Computed values

Within vdW-DF-cx, ordered Hf0.5Zr0.5O2 (space group #59) ((001) biaxial strain, ε∥ = +2%, ε⊥ = 0) is found to have a mean electron effective mass of 0.88 m_e.
Within DFT-LDA, ordered NiGe0.125Si0.875 (space group #6) ((100) in-plane biaxial strain of +3%) is found to have a density of states within about 0.4 eV of the Fermi level of 0.338 states/eV per atom.
Within GGA-PBE, Pr3CdC (space group #221) is found to have a lattice constant a of 5.049 Å, a density of 7.059 g/cm³ and a mean distance to the nearest neighbour of 2.734 Å.
indium(III) antimonide (space group #123) was studied in RPBE, where its density of states within about 0.2 eV of the Fermi level equals 0.538 states/eV per atom and its mean Fermi velocity equals 9.151 10⁵ m/s.
Within GGA-PBE, ordered Sn0.5Ge0.5Se0.5Te0.5 (space group #38) ((001) in-plane biaxial strain of -2.25%) is found to have a calculated band gap of 0.00 eV.
Within HSE06 hybrid DFT, Ga5AlAs6 (space group #146) ((0001) in-plane biaxial strain of +1.2%) is found to have a calculated band gap of 1.01 eV.
A two-dimensional (2D) nanosheet of Al5InTe3Se3 (+4% equibiaxial in-plane strain) was studied in revPBE (remark: doubtful), where its ionization energy equals 5.15 eV.
Zr2HfO6 (space group #164) was studied in SevenNet-l3i5+D3(BJ) (machine-learned potential), where its volume equals 11.0 Å³/atom.
A two-dimensional (2D) nanosheet of indium monoselenide was studied in GGA-PBE, where its hole mass (harmonic mean over directions) equals 0.669 m_e and its mean in-plane Young's modulus of the sheet equals 22.78 N/m.
ZrNbCN (space group #123) was studied in MS2, where its formation energy equals -1.03 eV/atom.
Within GGA-PBEsol, Pb3HgSe4 (space group #6) is found to have a volume of 32.8 Å³/atom.
MnP-type ZrTe (space group Pnma) (+1% uniaxial strain along [100], other dimensions held) was studied in GGA-PBEsol, where its density of states within about 0.2 eV of the Fermi level equals 0.406 states/eV per atom.
Within Stillinger-Weber (force field), HgTe (space group F-43m) (+1.6% uniaxial strain along [110]) is found to have a lowest optical phonon at the zone centre (negative if imaginary) of 169.1 cm⁻¹.
Within DFT-LDA, ordered Cd0.25Zn0.75O (space group #12) is found to have a mean distance from the Cd site to its 6 nearest neighbours of 2.266 Å.
CuBiSeCl2 (space group #63) was studied in rev-vdW-DF2, where its formation energy equals -0.67 eV/atom.
Within HSE06@PBE, LiNbO2 (space group P63/mmc) (-0.5% biaxial strain in the (11-20) plane) is found to have a calculated smallest direct gap of 2.378 eV.